Computed values

| Compound | System | Method | Remark | Result |
|---|---|---|---|---|
| step NH3* + O* → NH2* + OH* on Mo5Si3(110) with Si termination | - | optB88-vdW//rev-vdW-DF2 | not checked against measurements | energy of reaction with all species adsorbed separately -0.15 eV |
| formation of C2H5* and I* from CH3CH2I* on the Ir(111) slab with Cp preadsorbed at a surface density of 1.9 nm⁻² | A = 1.61 nm² | optB88-vdW//rev-vdW-DF2 | not checked against measurements; the layer has a lower arrangement that the search missed | energy of reaction with all species adsorbed separately -1.27 eV |
| formation of cyclo[CH2CH2CH2CH2CH]* and H* from cyclo[CH2CH2CH2CH2CH2]* on the Pt(111) facet | - | r2SCAN+rVV10//rev-vdW-DF2 | not checked against measurements | energy of reaction with all species adsorbed separately -0.35 eV |
| hydroxylated (101) surface of α-cristobalite SiO2, 4.9 OH nm⁻², all single silanols | reaction O-H* + Co(iPr-amd)2 → O-Co(iPr-amd)* + HiPr-amd (first ligand exchange; iPr-amd = N,N'-diisopropylacetamidinato), surface supercell of 1.63 nm² | RPBE//r2SCAN+rVV10 | not checked against measurements | energy of the separated products relative to the separated reactants 0.38 eV; reaction energy to the adsorbed product state, referenced to the separated reactants, before desorption 0.61 eV; energy of desorption of the gaseous product -0.23 eV |
| borophosphosilicate glass (BPSG) with 3 B and 2 P atoms per 14 Si atoms (Si28B6P4O75 cell) | reaction Si-O + H2S → Si-SH + H-O of one molecule with one Si-O bond, site selected as typical, Si–O distance 1.62 Å, first shell of 4 O for the attacked Si and 2 Si for the leaving O, Si–O–Si = 136° | r2SCAN+rVV10 | this method missed its lab check on reaction energies; the glass is a bond-switching model | reaction energy ΔE referenced to the isolated molecule and the bare glass, negative if favorable 1.16 eV |
| dissociation of Al(N(CH3)2)3* into Al(N(CH3)2)2* and N(CH3)2* on Al-terminated Ni2Al3(10-11) | - | r2SCAN+rVV10//rev-vdW-DF2 | this method puts whole depositions too far uphill | energy of reaction with all species adsorbed separately -0.32 eV |
| surface reaction NH3_ad → NH2_ad + H_ad on Si-terminated TaSi2(10-12) in the presence of 7.9 coadsorbed N per nm² | A = 1.53 nm² | RPBE//rev-vdW-DF2 | not checked against measurements; the surface itself rearranges; the search may have missed a lower arrangement of the layer; may include a further rebuilding of the surface | energy of reaction with all species adsorbed separately -0.83 eV |
| Ge(110):H (1 H per top Ge) | etch step (*Ge)(*GeH)2Ge• + ClF3(g) → (*Ge)(*GeH)2GeF + ClF2(g) (the dangling bond taking F from ClF3), in-plane cell area of 1.36 nm² | RPBE//r2SCAN+rVV10 | not checked against measurements; other bonds change too | E(adsorbed products) − E(separated reactants) -4.19 eV |
| hexagonal La2O3(0001) surface, bare | etch step *La + *OH + HF(g) → *La-F + H2O(g) (HF turning OH into H2O; once the site has reacted with 1 HF), in-plane cell area of 1.20 nm² | rev-vdW-DF2//r2SCAN+rVV10 | not checked against measurements; other bonds change too | energy of reaction for the most favourable site examined, with reactants and products at infinite separation -0.77 eV |
| reaction Ta((CH3)3CN)(HN(CH3)2)(NH2)* → Ta((CH3)3CN)(NH2)* + HN(CH3)2* on N-terminated ε-TaN(10-11) | - | optB88-vdW//rev-vdW-DF2 | this method puts whole depositions too far uphill | energy of reaction with all species adsorbed separately -0.45 eV |
| reaction Al(CH3)I2* → AlI2* + CH3* on Al/Cu-terminated η2-CuAl(001) (axes b < c < a) | - | rev-vdW-DF2 | this method puts whole depositions too far uphill | energy of reaction with all species adsorbed separately 0.18 eV |
| Ta(110) clean surface | reaction Br* + H* → HBr (ligand's removal by adsorbed hydrogen; following HBr → Br* + H*), surface supercell of 1.23 nm² | r2SCAN+rVV10 | not checked against measurements | energy change of reaction, final state = separated products 4.16 eV |
| Si(100)-(2×1):Cl with one Cl on each dimer atom | etch step Cl(g) → Cl (on its neighbour Si), with the surface's C-Si (the named bond) parted (the first reaction of Cl• near the C-Si dimer bond of (*Si)2(*SiCl)CCl; C in place of the reacting Si atom), cell area 1.18 nm² | HSE06-D3(BJ)//r2SCAN+rVV10 with a ωB97M-V cluster correction | not checked against measurements; its electronic state is in doubt; without the halogen atom's spin-orbit coupling | reaction energy referenced to the separated reactants -2.22 eV |
| hydroxylated rutile SnO2(110) at terminal and bridging OH coverages of 4.7 and 4.7 per nm² | reaction O-H* + SiH3(NiPr2) → O-SiH3* + HNiPr2 (first ligand exchange), surface supercell of 1.29 nm² | HSE06-D3(BJ)//r2SCAN+rVV10 | not checked against measurements; other bonds change too; sensitive to the slab's thickness | energy of the separated products relative to the separated reactants -0.73 eV |
| clean AlSb(110) | reaction GaCl3(g) → GaCl2* + Cl* (dissociative adsorption; GaCl2 goes to the Sb atom and Cl to the Al atom) at two bonded surface atoms (bare Al and bare Sb), 1.61 nm² cell | rev-vdW-DF2//r2SCAN+rVV10 | not checked against measurements; other bonds change too | energy of reaction, from isolated reactants to product -2.06 eV |
| the reaction HCOOH* → CHOH* + O* on Rh(111) precovered with 1.9 (MeCp) per nm² | 1.57 nm² cell | optB88-vdW//rev-vdW-DF2 | not checked against measurements | energy of reaction with all species adsorbed separately 0.13 eV |